DFT results

* baddeleyite (ZrO2), Zr-site Ca complexed with O-site C, charge -1, spin 1/2, on the O site with 3 Zr at a mean 2.09 Å, about C1 symmetry, nucleus: Ca with 6 O at 2.21 to 2.42 Å, part of the defect, 2.99 Å from the atom with the most spin: r2SCAN on HSE06 geometries CQ(⁴³Ca) -3.75 MHz, Voronoi spin population of the atom -0.001 electrons
* 4H-SiC in P63mc, Ca on Si's site, 4H polytype, charge 0, spin 1, on the quasi-cubic site of Si, about Cs symmetry, nucleus: Ca with 5 C at 2.23 to 2.89 Å, part of the defect, 2.24 Å from the atom with the most spin: HSE06 CQ(⁴³Ca) 3.17 MHz, EFG asymmetry parameter η 0.41, Voronoi spin population of the atom 0.138 electrons, spin-up minus spin-down s occupation in the atom's PAW sphere 0.004 electrons, p-orbital spin population in the atom's PAW sphere 0.028 electrons, d contribution to the site's PAW-sphere spin magnetisation 0.104 electrons
* cubic Y2O3, O-site F complexed with Y-site Ca, charge +1, spin 1/2, on the Y site with 6 O at a mean 2.28 Å, about C1 symmetry, nucleus: Ca with 5 O at 2.28 to 2.48 Å and 1 F at 2.43 Å, part of the defect, 2.48 Å from the atom with the most spin: HSE06 CQ(⁴³Ca) -4.75 MHz, EFG asymmetry parameter η 0.35, Voronoi spin population of the atom -0.001 electrons, spin-up minus spin-down s occupation in the atom's PAW sphere -0.001 electrons, d contribution to the site's PAW-sphere spin magnetisation -0.001 electrons
* m-HfO2, O-site N complexed with Hf-site Ca, charge +2, spin 1/2, on the O site with 3 Hf at a mean 2.08 Å, about C1 symmetry, nucleus: Ca with 6 O at 2.11 to 2.32 Å and 1 N at 2.49 Å, part of the defect, 2.49 Å from the atom with the most spin: PBEsol on HSE06 geometries CQ(⁴³Ca) -6.21 MHz, Voronoi spin population of the atom 0.003 electrons
* beta-Ga2O3, O monovacancy complexed with Ga-site Ca, charge +3, spin 1, on the Ga site with 4 O at a mean 1.84 Å and the O site with 3 Ga at a mean 1.91 Å, about C1 symmetry, nucleus: Ca with 5 O at 2.09 to 2.50 Å, part of the defect, 2.37 Å from the atom with the most spin: r2SCAN on HSE06 geometries CQ(⁴³Ca) 2.59 MHz, Voronoi spin population of the atom -0.009 electrons